First-principles data

Q: What does PBE give for cubic Mg2Si [Fm-3m]?
A: The lattice constant a is 6.359 Å, the ρ_calc is 1.981 g/cc, the average nearest-neighbor distance is 2.754 Å and the average distance from Si to its 8 nearest neighbors is 2.754 Å.
In the lab, it shows a = 6.351 Å (CaF2 type, 300 K) and a density of 1.99 g/cm³ (antifluorite).

Task: estimate the LDA result for Sb_{Si} (site 2 of 2) in alpha-Si3N4 (sublattice concentration 1/12).
Answer: lattice constant a 7.918 Å, c-axis lattice parameter 5.628 Å, mean distance between the dopant and its 4 nearest neighbours 2.025 Å and volume change per atom 4.753 %

Task: estimate the PBEsol result for Sb substituting for Ge in ThNi2Ge2 [I4/mmm] (under +0.75% of biaxial strain in the (001) plane (on the ordered crystal's own axes), 25% Sb).
Answer: lattice constant a 4.165 Å, c-axis lattice parameter 9.815 Å, mean distance between the dopant and its 5 nearest neighbours 2.566 Å and volume change per atom 2.979 %

Q: What does rev-vdW-DF2 give for trigonal NbWSe2Te2 [P3m1]?
A: The lattice constant a is 3.489 Å and the c-axis lattice parameter is 13.43 Å.